DFT results

crystal & symmetry & case & functional & remark & result \\
\hline
slab model of the antipolar orthorhombic Pbca HfO2 (100) surface (free-standing, 6 cation layers) & - & indexed on a 10.0 × 5.2 × 5.0 Å cell, with 2 NH3 taken up on each face per 26 Å² cell & LDA on r2SCAN+rVV10 geometries & not checked against measurements & surface energy per unit area (mean of both faces, relative to the crystal and free NH3 at 0 K) 0.26 J/m2; E − E_ref (ref.: bulk monoclinic P21/c with isolated NH3 at 0 K) 98.7 meV per cation; parent-crystal ΔE vs. bulk monoclinic (P21/c) 28.9 meV per cation; binding energy per adsorbed NH3 relative to the pristine film (negative for favorable binding) -1.570 eV \\
InGaZnO4 quenched into the amorphous state at 270 K ps⁻¹ & - & In atom (bonded to 6 O at 2.08 to 2.33 Å), defect-free, quenched sample 6 & r²SCAN & such values missed their lab check, which had only other elements; a learned potential made the glass & ¹¹⁵In nuclear quadrupole coupling constant (C_Q) 147 MHz; EFG asymmetry parameter η 0.86 \\
bond-breaking step NH3* → NH2* + hydrogen adatom on ruthenium (0001) with a preadsorbed CH density of 9.8 nm⁻² & - & 1.02 nm² cell & optB88-vdW//rev-vdW-DF2 & the same calculation in rev-vdW-DF2 missed its lab check on clean surfaces' barriers; the barrier may be too high, as the path starts above the reactants' lowest state; any barrier to entering the layer is left out & transition-state energy referenced to the vapour-phase reactant 0.28 eV \\
quartz (SiO2) & P3_221, #154 & C–vacancy defect pair (C(Si)–V(O)), charge +1, spin 1/2, about C1 symmetry, nucleus: O with 2 Si at 1.62 Å, 1.62 Å from the atom with the most spin, the higher in isotropic coupling's size of 2 such & DD-PBE0 on HSE06 geometries & this charge is never the stable one & isotropic ¹⁷O HFCC -93.6 MHz; A_dip(¹⁷O) (A∥ = A_iso + 2A_dip) -8.16 MHz; ¹⁷O quadrupolar coupling constant CQ -5.52 MHz; N↑ − N↓ in the atom's Voronoi cell 0.059 electrons \\
the reaction SiH4* → SiH3* + H* on Mo(110) precovered with 3.6 Br per nm² & - & 1.12 nm² cell & r2SCAN+rVV10//rev-vdW-DF2 & the same calculation in rev-vdW-DF2 missed its lab check on clean surfaces' barriers & transition-state energy referenced to the vapour-phase reactant -2.47 eV \\
Si & - & vacancy–H defect pair (V(Si)–H(i)), charge 0, spin 1/2, about Cs symmetry, nucleus: H with 1 Si at 1.49 Å, part of the defect, 2.85 Å from the atom with the most spin & PBEsol on HSE06 geometries & - & isotropic component of the ¹H hyperfine tensor 1.69 MHz; ¹H anisotropic hyperfine constant b (A∥ = a + 2b) 2.82 MHz; N↑ − N↓ in the atom's Voronoi cell 0.039 electrons \\